With optB88-vdW, we obtain for a (110)-oriented TeSe surface in P4/mmm (11.5 Å thick layer) a surface energy of 0.35 J/m2.

Calculations on W3SiGe5 in Fmm2 with BLYP yield a density of states within about 0.2 eV of the Fermi level of 0.248 states/eV per atom.

Calculations on a (10-10)-oriented hcp Zn surface (11.3 Å thick layer) with LDA (remark: doubtful) yield a density of states within about 0.4 eV of the Fermi level of 0.253 states/eV per atom.

With PET-OMat-S (machine-learned potential), we obtain for Os2CrFeSb6As2 in Cm a volume of 20.4 Å³/atom.

Calculations on Ca4Se3O in Pm-3m with PBEsol yield a mean electron effective mass of 0.38 m_e.

With PBE0@PBE, we obtain for a (100)-oriented γ-P3N5 surface (5.2 Å thick layer) an electron affinity of 4.10 eV.

With PBEsol, we obtain for substitutional W on the Zr site (site 2 of 2) in Zr3Ta2C5 in C2/m (1/9 substitution) (remark: doubtful: it includes the strain energy of another functional's geometry) a substitution energy of 2.37 eV.

Calculations on a (111)-oriented face-centered cubic Ni surface (6.0 Å thick layer) with EAM (force field) yield a surface energy of 1.63 J/m2. When Ni (Fm-3m) is measured, the mean surface energy is 1.9 J/m² (solid-vapour, near melting point).

With LDA (VWN)+SOC, we obtain for an isolated sheet of 1T-TiSe2 in P-3m1 (1L nanosheet) a density of states within about 0.2 eV of the Fermi level of 0.325 states/eV per atom.

With PBEsol, we obtain for SnGe2Si9 in P31m a bulk modulus of 83 GPa.

With PBEsol, we obtain for a neutral missing Al atom (site 2 of 4) in TiTaAl4 in Amm2 (36-atom simulation cell, with respect to the elemental phases) a formation energy of 1.71 eV.

With rSCAN, we obtain for Zr3Si3N8 in R-3m a density of states within about 0.4 eV of the Fermi level of 0.045 states/eV per atom.